Task: estimate the LDA result for a two-dimensional (2D) nanosheet of GeSb2SeTe3 (space group Pm, No. 6) (thickness of 2 layers) (remark: doubtful).
Answer: work function 5.5 eV